- CH3NC(C)O* → CH3NCO* + C* on Ru(10-11): optB88-vdW//rev-vdW-DF2 (remark: the same calculation in rev-vdW-DF2 missed its lab check) activation barrier relative to the adsorbed reactant 0.66 eV